Simulation summary

According to r2SCAN, a Zn atom (bonded to 4 O at 1.92 to 2.15 Å) in gallium zinc oxide (amorphous, 1 Ga per 1 Zn) (defect-free, quenched sample 3) (remark: such values missed their lab check; a learned potential made the glass) has a ⁶⁷Zn NQCC (C_Q) of -23.6 MHz and an asymmetry parameter η of the electric field gradient tensor of 0.89. According to HSE06 on r2SCAN geometries, a Zn atom (neighbours O at 1.85, 1.90 and 1.95 Å; nearest metal Ga at 2.85 Å; 2.48 Å from the defect) at an O vacancy (charge +2; the missing O was bonded to 2 Ga and 1 Zn; nearest metals Ga at 1.9 Å, Ga at 2.1 Å, Zn at 2.5 Å, Ga at 3.4 Å and Ga at 3.5 Å) in gallium zinc oxide (amorphous, 2 Ga per 1 Zn) (remark: such values missed their lab check; a learned potential made the glass) has a ⁶⁷Zn NQCC (C_Q) of 47.8 MHz and an asymmetry parameter η of the electric field gradient tensor of 0.71. According to r2SCAN, a Zn atom (bonded to 4 O at 1.85 to 2.11 Å) in a-InGaZnO (In:Ga:Zn = 1:3:6) (defect-free, quenched sample 6) (remark: such values missed their lab check; a learned potential made the glass; the sign means little, as η is near 1) has a ⁶⁷Zn NQCC (C_Q) of -27.3 MHz and an asymmetry parameter η of the electric field gradient tensor of 0.90. According to LAK on r2SCAN geometries, a Zn atom (bonded to 4 O; 3.82 Å from the defect) at an O vacancy (charge 0; the missing O was bonded to 3 Ga and 1 Zn; nearest metals Ga at 1.6 Å, Ga at 1.7 Å, Ga at 2.1 Å, Zn at 2.4 Å and Ga at 3.1 Å) in gallium zinc oxide (amorphous, 1 Ga per 2 Zn) (remark: such values missed their lab check; a learned potential made the glass; the sign means little, as η is near 1) has a ⁶⁷Zn NQCC (C_Q) of -25.8 MHz. According to LAK on r2SCAN geometries, a Zn atom (bonded to 4 O; 3.83 Å from the defect) at an O vacancy with one H 2.3 Å away (charge -1; as H on metal; the missing O was bonded to 1 Ga and 3 Zn; the metals nearest to the vacant site are Zn at 1.3 Å, Ga at 1.5 Å, Zn at 2.0 Å, Zn at 2.4 Å and Zn at 3.5 Å) in gallium zinc oxide (amorphous, 1 Ga per 5 Zn) (remark: such values missed their lab check; a learned potential made the glass; metals trap two of the electrons, and in HSE06 such forms are almost never as stable as charge +1) has a ⁶⁷Zn NQCC (C_Q) of 26.7 MHz. According to LAK on r2SCAN geometries, a Zn atom (bonded to 4 O; 3.38 Å from the defect) at interstitial H (charge -1; as a hydroxyl; nearest metals Ga at 2.4 Å, Ga at 2.7 Å, Ga at 2.7 Å, In at 2.7 Å and In at 2.8 Å) in amorphous In-Ga-Zn oxide (In:Ga:Zn = 1:3:2) (remark: such values missed their lab check; a learned potential made the glass; metals trap two of the electrons, and in HSE06 such forms are almost never as stable as charge +1; the sign means little, as η is near 1) has a ⁶⁷Zn NQCC (C_Q) of 17.3 MHz. According to r2SCAN, a Zn atom (with a share of the trapped electrons; neighbours O at 2.00, 2.06 and 2.16 Å; nearest metal Zn at 2.53 Å; 6.23 Å from the defect) at interstitial H (charge -1; as a hydroxyl; nearest metals Ga at 2.5 Å, In at 2.7 Å, In at 3.0 Å, Ga at 3.1 Å and Zn at 3.1 Å) in a-InGaZnO (In:Ga:Zn = 1:2:1) (remark: such values missed their lab check; a learned potential made the glass; it may ionize in a larger cell; metals trap two of the electrons, and in HSE06 such forms are almost never as stable as charge +1) has a ⁶⁷Zn NQCC (C_Q) of 19.3 MHz and an asymmetry parameter η of the electric field gradient tensor of 0.79. At the r2SCAN level, a Zn atom (neighbours O at 1.97, 2.10, 2.12 and 2.14 Å; H at 1.65 Å; nearest metal Zn at 2.67 Å; 1.65 Å from the defect) at an O vacancy holding one H (charge -1; as H on metal; the missing O was bonded to 1 In and 3 Zn; nearest metals In at 1.6 Å, Zn at 2.0 Å, Zn at 2.0 Å, Zn at 2.2 Å and Zn at 3.1 Å) in amorphous In-Ga-Zn oxide (In:Ga:Zn = 2:1:3) (remark: such values missed their lab check; a learned potential made the glass; it may ionize in a larger cell; metals trap two of the electrons, and in HSE06 such forms are almost never as stable as charge +1) shows a ⁶⁷Zn NQCC (C_Q) of -23.2 MHz and an asymmetry parameter η of the electric field gradient tensor of 0.71. According to HSE06 on r2SCAN geometries, a Zn atom (bonded to 3 O; to 4 O without the defect; 1.70 Å from the defect) at an O vacancy (charge 0; the missing O was bonded to 3 Zn; nearest metals Zn at 1.5 Å, Zn at 1.7 Å, Zn at 1.7 Å, Zn at 2.9 Å and Zn at 3.2 Å) in indium zinc oxide (amorphous, 1 In per 2 Zn) (remark: such values missed their lab check; a learned potential made the glass) has a ⁶⁷Zn NQCC (C_Q) of -22.1 MHz. At the LAK on r2SCAN geometries level, a Zn atom (bonded to 4 O; 2.88 Å from the defect) at interstitial H (charge +1; as a hydroxyl; nearest metals In at 2.7 Å, In at 2.8 Å, Zn at 2.9 Å, Zn at 2.9 Å and Ga at 3.1 Å) in amorphous In-Ga-Zn oxide (In:Ga:Zn = 1:1:2) (remark: such values missed their lab check; a learned potential made the glass) shows a ⁶⁷Zn NQCC (C_Q) of 30.1 MHz. According to HSE06 on r2SCAN geometries, a Zn atom (bonded to 3 O and 1 H; to 4 O without the defect; 1.72 Å from the defect) at an O vacancy holding one H (charge +1; as H on metal; the missing O was bonded to 2 In and 2 Zn; nearest metals Zn at 1.8 Å, Zn at 2.0 Å, In at 2.1 Å, In at 3.0 Å and In at 3.7 Å) in indium zinc oxide (amorphous, 2 In per 1 Zn) (remark: such values missed their lab check; a learned potential made the glass; includes a lasting rearrangement of the glass) has a ⁶⁷Zn NQCC (C_Q) of 20.8 MHz. At the HSE06 on r2SCAN geometries level, a Zn atom (bonded to 4 O; 3.70 Å from the defect) at an O vacancy holding one H (charge -1; as H on metal; the missing O was bonded to 2 Ga and 2 Zn; nearest metals Ga at 1.6 Å, Zn at 1.7 Å, Zn at 2.0 Å, Ga at 2.5 Å and Zn at 3.4 Å) in amorphous InGaZnO4 generated with a cooling rate of 3 K/ps (remark: such values missed their lab check; a learned potential made the glass; it may ionize in a larger cell; metals trap two of the electrons, and in HSE06 such forms are almost never as stable as charge +1; the sign means little, as η is near 1) shows a ⁶⁷Zn NQCC (C_Q) of -37.5 MHz. According to LAK on r2SCAN geometries, a Zn atom (bonded to 4 O; 2.98 Å from the defect) at an O vacancy with one H 3.6 Å away (charge -1; as H on metal; the missing O was bonded to 2 In and 1 Zn; the metals nearest to the vacant site are In at 1.6 Å, In at 2.1 Å, In at 2.2 Å, Zn at 2.6 Å and Zn at 3.1 Å) in a-InGaZnO (In:Ga:Zn = 3:1:1) (remark: such values missed their lab check; a learned potential made the glass; it may ionize in a larger cell; metals trap two of the electrons, and in HSE06 such forms are almost never as stable as charge +1) has a ⁶⁷Zn NQCC (C_Q) of 21.4 MHz. At the r2SCAN level, a Zn atom (bonded to 4 O; 2.60 Å from the defect) at interstitial H (charge -1; as a hydroxyl; nearest metals Zn at 2.5 Å, Zn at 2.6 Å, Ga at 2.6 Å, Zn at 2.7 Å and Zn at 3.0 Å) in a-InGaZnO (In:Ga:Zn = 5:1:6) (remark: such values missed their lab check; a learned potential made the glass; it may ionize in a larger cell; metals trap two of the electrons, and in HSE06 such forms are almost never as stable as charge +1; includes a lasting rearrangement of the glass) shows a ⁶⁷Zn NQCC (C_Q) of 19.6 MHz and an asymmetry parameter η of the electric field gradient tensor of 0.37. According to r2SCAN, a Zn atom (bonded to 4 O; 3.09 Å from the defect) at an O vacancy holding two H (charge 0; as two H on metals; the missing O was bonded to 4 Zn; nearest metals Zn at 1.7 Å, Zn at 2.0 Å, Zn at 2.1 Å, Zn at 2.6 Å and In at 3.1 Å) in indium zinc oxide (amorphous, 1 In per 5 Zn) (remark: such values missed their lab check; a learned potential made the glass) has a ⁶⁷Zn NQCC (C_Q) of 18.1 MHz and an asymmetry parameter η of the electric field gradient tensor of 0.28. At the r2SCAN level, a Zn atom (bonded to 4 O; 3.04 Å from the defect) at two interstitial H from a split H2 (charge 0; as one H on metal and a hydroxyl; the metals nearest to either H are Zn at 1.6 Å, Zn at 1.7 Å, Zn at 2.5 Å, Zn at 2.5 Å and In at 2.7 Å) in indium zinc oxide (amorphous, 1 In per 3 Zn) (remark: such values missed their lab check; a learned potential made the glass; includes a lasting rearrangement of the glass) shows a ⁶⁷Zn NQCC (C_Q) of 11.4 MHz and an asymmetry parameter η of the electric field gradient tensor of 0.51. At the HSE06 on r2SCAN geometries level, a Zn atom (bonded to 4 O at 1.93 to 2.08 Å) in a-InGaZnO (In:Ga:Zn = 1:1:4) (defect-free, quenched sample 5) (remark: such values missed their lab check; a learned potential made the glass) shows a ⁶⁷Zn NQCC (C_Q) of -17.6 MHz. At the LAK on r2SCAN geometries level, a Zn atom (bonded to 4 O; 2.94 Å from the defect) at an O vacancy (charge +2; the missing O was bonded to 2 In and 2 Zn; nearest metals Zn at 2.4 Å, In at 2.5 Å, Zn at 2.7 Å, In at 2.8 Å and Zn at 2.9 Å) in amorphous In-Zn oxide (In:Zn = 1:1) (remark: such values missed their lab check; a learned potential made the glass; the sign means little, as η is near 1) shows a ⁶⁷Zn NQCC (C_Q) of -22.4 MHz. According to HSE06 on r2SCAN geometries, a Zn atom (bonded to 4 O; 2.53 Å from the defect) at interstitial H (charge +1; as a hydroxyl; nearest metals Ga at 2.3 Å, Zn at 2.5 Å, Ga at 2.7 Å, In at 2.7 Å and Ga at 3.0 Å) in amorphous In-Ga-Zn oxide (In:Ga:Zn = 3:2:1) (remark: such values missed their lab check; a learned potential made the glass) has a ⁶⁷Zn NQCC (C_Q) of 25.9 MHz. According to LAK on r2SCAN geometries, a Zn atom (bonded to 5 O; 2.87 Å from the defect) at an O vacancy with one H 3.7 Å away (charge -1; as H on metal; the missing O was bonded to 3 In; the metals nearest to the vacant site are In at 1.9 Å, In at 2.0 Å, In at 2.4 Å, In at 2.7 Å and Zn at 4.0 Å) in amorphous In-Zn oxide (In:Zn = 5:1) (remark: such values missed their lab check; a learned potential made the glass; the structure isn't a minimum in HSE06; it may ionize in a larger cell; metals trap two of the electrons, and in HSE06 such forms are almost never as stable as charge +1) has a ⁶⁷Zn NQCC (C_Q) of 34.7 MHz. At the LAK on r2SCAN geometries level, a Zn atom (bonded to 4 O; to 6 O without the defect; 2.60 Å from the defect) at an O vacancy (charge 0; the missing O was bonded to 3 Ga and 1 Zn; nearest metals Ga at 1.4 Å, Ga at 1.8 Å, Zn at 2.6 Å, Ga at 2.8 Å and Ga at 3.5 Å) in gallium zinc oxide (amorphous, 5 Ga per 1 Zn) (remark: such values missed their lab check; a learned potential made the glass; includes a lasting rearrangement of the glass) shows a ⁶⁷Zn NQCC (C_Q) of 14.1 MHz.